Within r²SCAN, O5SeW (Cc, no. 9) (remark: signs depend on the cell's orientation) is found to have a piezoelectric charge coefficient d31 of 12.1 pC/N, a piezoelectric charge coefficient d32 of -4.3 pC/N, a piezoelectric charge coefficient d33 of -16.4 pC/N and a piezoelectric charge coefficient d35 of 36.4 pC/N.

AlInSb2 (R3m, no. 160) was studied in r2SCAN+rVV10 and r2SCAN (remark: signs depend on the cell's orientation), where its piezoelectric charge coefficient d15 equals 2.2 pC/N, its piezoelectric charge coefficient d22 equals 1.0 pC/N, its piezoelectric charge coefficient d31 equals 0.6 pC/N and its piezoelectric charge coefficient d33 equals -1.1 pC/N.

AlGaMnSe4 (I-4, no. 82) was studied in r2SCAN+rVV10 and HSE06 (remark: signs depend on the cell's orientation), where its piezoelectric charge coefficient d14 equals 2.6 pC/N, its piezoelectric charge coefficient d15 equals 0.3 pC/N, its piezoelectric charge coefficient d31 equals -0.9 pC/N and its piezoelectric charge coefficient d36 equals 5.8 pC/N.

Within r²SCAN, Al2O4Sr (C2, no. 5) (remark: signs depend on the cell's orientation) is found to have a piezoelectric charge coefficient d14 of 0.8 pC/N, a piezoelectric charge coefficient d16 of -14.0 pC/N, a piezoelectric charge coefficient d21 of 2.2 pC/N, a piezoelectric charge coefficient d22 of -8.7 pC/N, a piezoelectric charge coefficient d23 of 1.9 pC/N and a piezoelectric charge coefficient d25 of -2.9 pC/N.

SrMg2Ga2N4 (Cm) was studied in r²SCAN (remark: signs depend on the cell's orientation), where its piezoelectric charge coefficient d11 equals -4.0 pC/N, its piezoelectric charge coefficient d12 equals 0.7 pC/N, its piezoelectric charge coefficient d13 equals 2.0 pC/N, its piezoelectric charge coefficient d15 equals -1.7 pC/N, its piezoelectric charge coefficient d24 equals -0.2 pC/N and its piezoelectric charge coefficient d26 equals -2.4 pC/N.

Within r2SCAN+rVV10 and r2SCAN, AgAlGeSe4 (I-4) (remark: signs depend on the cell's orientation) is found to have a piezoelectric charge coefficient d14 of -6.1 pC/N, a piezoelectric charge coefficient d15 of -3.4 pC/N, a piezoelectric charge coefficient d31 of 1.4 pC/N and a piezoelectric charge coefficient d36 of -7.4 pC/N.

Within r2SCAN+rVV10 and r2SCAN, GaPTeSe3 (P1) (remark: signs depend on the cell's orientation) is found to have a piezoelectric charge coefficient d11 of 4.5 pC/N, a piezoelectric charge coefficient d12 of 0.4 pC/N, a piezoelectric charge coefficient d13 of -3.6 pC/N, a piezoelectric charge coefficient d14 of 4.4 pC/N, a piezoelectric charge coefficient d15 of 4.9 pC/N and a piezoelectric charge coefficient d16 of -0.7 pC/N.

Within r2SCAN+U and HSE06, HfO7Si2V (C2, no. 5) (remark: signs depend on the cell's orientation) is found to have a piezoelectric charge coefficient d14 of -2.4 pC/N, a piezoelectric charge coefficient d16 of 0.2 pC/N, a piezoelectric charge coefficient d21 of 0.6 pC/N, a piezoelectric charge coefficient d22 of 0.2 pC/N, a piezoelectric charge coefficient d23 of 0.4 pC/N and a piezoelectric charge coefficient d25 of -1.6 pC/N.

CoMn2O9Sr4 (P1, no. 1) was studied in r2SCAN+U and HSE06 (remark: signs depend on the cell's orientation), where its piezoelectric charge coefficient d11 equals -0.1 pC/N, its piezoelectric charge coefficient d12 equals 0.0 pC/N, its piezoelectric charge coefficient d13 equals 0.0 pC/N, its piezoelectric charge coefficient d14 equals -0.1 pC/N, its piezoelectric charge coefficient d15 equals -0.1 pC/N and its piezoelectric charge coefficient d16 equals 0.0 pC/N.

AlCr2O6V (R3, no. 146) was studied in r2SCAN+U and HSE06 (remark: signs depend on the cell's orientation), where its piezoelectric charge coefficient d11 equals 1.0 pC/N, its piezoelectric charge coefficient d14 equals 0.5 pC/N, its piezoelectric charge coefficient d15 equals 0.4 pC/N, its piezoelectric charge coefficient d22 equals -0.5 pC/N, its piezoelectric charge coefficient d31 equals -0.9 pC/N and its piezoelectric charge coefficient d33 equals 0.3 pC/N.

BaLi2O4Si (P6_3cm, no. 185) was studied in r²SCAN (remark: signs depend on the cell's orientation), where its piezoelectric charge coefficient d15 equals 1.9 pC/N, its piezoelectric charge coefficient d31 equals 4.8 pC/N and its piezoelectric charge coefficient d33 equals -11.1 pC/N.

Al2Cu3GaSe6 (C2, no. 5) was studied in r²SCAN (remark: signs depend on the cell's orientation), where its piezoelectric charge coefficient d34 equals 0.8 pC/N and its piezoelectric charge coefficient d36 equals 0.5 pC/N.